Task: estimate the harmonic transition-state theory on RPBE//rev-vdW-DF2 result for CoCl* + H* → Co* + HCl* on Co/Si-terminated CoSi2(110).
Answer: log10 of the forward rate constant in s⁻¹ (200 °C, per site at unit coverages) 7.3, log10 of the forward rate constant in s⁻¹ (300 °C, per site at unit coverages) 8.3, log10 of the forward rate constant in s⁻¹ (400 °C, per site at unit coverages) 9.0 and log10 of the backward rate constant in s⁻¹ (300 °C, per site at unit coverages) 10.7